Computed values

Task: estimate the PET-MAD, in a cluster expansion on structures that the potential relaxed and DFT didn't result for Hf7ZrO16 [P1] (pair: Hf Zr).
Answer: proportion of antisites at 1000 K predicted by a cluster expansion of machine learning interatomic potential energies 87.5 % and ordering energy from an MLIP-based cluster expansion 0.0 meV per atom